First-principles data

At the DD-PBE0 on HSE06 geometries level, N on O's site next to N on O's site in HfO2 [Pca21] (charge -1, spin 1/2, on the O site with 3 Hf at a mean 2.10 Å and the O site with 4 Hf at a mean 2.18 Å, about C1 symmetry, nucleus: O with 3 Hf at 2.02 to 2.16 Å, 2.71 Å from the atom with the most spin) (remark: this charge is never the stable one; the electron may be partly the host's own) shows an isotropic hyperfine interaction with the oxygen-17 nucleus of -8.88 MHz, an A_dip(¹⁷O) (A∥ = A_iso + 2A_dip) of -5.34 MHz, a ¹⁷O quadrupole coupling constant of 1.83 MHz and a local spin population from Voronoi analysis of 0.030 electrons.
At the r2SCAN on HSE06 geometries level, chromium at the zirconium position (Cr_{Zr}) in m-ZrO2 (charge +1, spin 1/2, about C1 symmetry, nucleus: O with 1 Cr at 2.03 Å and 3 Zr at 2.18 to 2.55 Å, 2.03 Å from the atom with the most spin) (remark: in a test radical the isotropic part was over 25% off the all-electron value) shows an isotropic hyperfine interaction with the oxygen-17 nucleus of 0.10 MHz and an A_dip(¹⁷O) (A∥ = A_iso + 2A_dip) of -5.53 MHz.